{"compound": "[Cr(C5H7O2)(H2O)4]2+ in water", "system": "octahedral, quartet, ligand bound by 2 carbonyl O; ligand, in any protonation state: acetylacetonate", "method": "B3LYP-D4/C-PCM with 12 explicit outer waters", "mean bond length from Cr to the ligand's carbonyl O [Å]": 1.942, "Cr–water bond distance (avg.) [angstrom]": 2.011, "number of hydrogen bonds donated to outer-sphere water molecules": 8, "count of accepted hydrogen bonds from outer-sphere water": 2}